First-principles data

[r²SCAN] HfMn2Pd8 [C2/m]: E_form = -0.54 eV per atom
[r²SCAN] La2CuAg3Al4 [P-4m2]: B0 = 84 GPa